the gas-phase protolysis Ta((CH3)3CN)(N(CH3)2)3 + N2H4 → Ta((CH3)3CN)(N(CH3)2)2(NH2NH) + HN(CH3)2 was studied in PW6B95-D3(BJ)//ωB97X-D3(BJ) (remark: the same calculation in ωB97M-V missed its lab check on activation energies), where its activation enthalpy at 298 K relative to the separated reactants on the singlet surface equals 6.9 kJ mol⁻¹.
Within r²SCAN, a Cd–Si defect pair (Cd_Ga–Si_Ga) in GaN (minimum-energy configuration at every charge state) (remark: not checked against measurements) is found to have an Ω_rel at q = 0 of 2.9 Å³, a slope of the defect formation energy versus biaxial strain in the (001) plane (tensile positive) for charge state 0 of -66 meV/%, a rate of change of the formation energy with uniaxial-stress tensile strain along [100], q = 0, lowest value over orientations of -37 meV/% and a strain derivative of the defect formation energy for uniaxial stress along [100] (tensile strain positive), charge state 0, maximum over defect orientations of -13 meV/%.
An O atom (in C4CoO4; bonded to C; O-C 1.14 Å; one of 2 alike) of reacted Co2(CO)8 (split into 2 × C4CoO4 (on Cu)) on clean (111) surface of copper (surface coverage 1.14 nm⁻²) was studied in r²SCAN ΔSCF on r²SCAN+rVV10 geometries (remark: not checked against measurements; other products may be lower), where its initial-state part of the O 1s shift (relative to O bonded to C in gaseous Co2(CO)8, a mean over 6 such atoms, after adding the adsorbate-free surface's work function) equals -0.27 eV.
the reaction Si3H8* → SiH3SiH2* + SiH3* on Si-terminated NiSi2(111) precovered with 15.6 Ni per nm² (1.15 nm² cell) was studied in harmonic transition-state theory on r²SCAN+rVV10//rev-vdW-DF2 (remark: the same calculation in rev-vdW-DF2 missed its lab check on clean surfaces' barriers; an adsorbate has partly split; it may split as it lands; the barrier may be far too high, as the path may not begin at the reactant's lowest pose; the saddle is mainly another motion than the bond's breaking), where its log10 k_fwd (s⁻¹) at 200 °C equals 5.4, its log10 k_fwd (s⁻¹) at 300 °C equals 6.7 and its log10 k_fwd (s⁻¹) at 400 °C equals 7.7.
Within binary-encounter-Bethe (BEB) theory on G0W0 levels//ωB97X-D3(BJ), gaseous SeH(OiPr) (name: hydrido(isopropoxo)selenium) (remark: this method missed its lab check) is found to have a maximum total EI cross section of 15.1 Å².
a single Ir adatom on bare β-Mo2N(001) was studied in rev-vdW-DF2 (remark: the same calculation in r2SCAN+rVV10 missed its lab check on metal adatoms; the adatom is metastable, as it's lower once it enters or rearranges the surface), where its adsorption energy referenced to the isolated gas-phase atom (negative if bound) equals -6.768 eV.
Within LC-ωPBE-D3(BJ)/SMD//B3LYP-D4, the conversion of S(O)2(OH)(OOH) and SiH2(GeH3)2 to H2SO4 and SiH(OH)(GeH3)2 in an aqueous medium (un-ionized molecules at 1 M in pure water, without explicit solvation) (remark: checked against only a few measurements) is found to have a Gibbs free energy of reaction at 25 °C of -427.7 kJ mol⁻¹.
The band of the O-H stretch of weakly hydrogen-bonded OH bonded to Si (the lower in wavenumber of 2 such; one mode per cell) at the reacting site before the step O-H* + Ru(EtCp)(dmpd) → O-Ru(dmpd)* + EtCpH (dmpd = 2,4-dimethylpentadienyl) on low-cristobalite SiO2(101) (single-silanol coverage: 4.9 nm⁻²) (computational cell 1.6 nm² in area) was studied in PBEsol, where its average bond length for the stretching mode equals 0.984 Å.